Computed values

Crystal & Space group & Theory & B$_0$ [GPa] \\
\hline
Ba2AgPd3Zn4 & C222 & DFT-PBEsol & 63 \\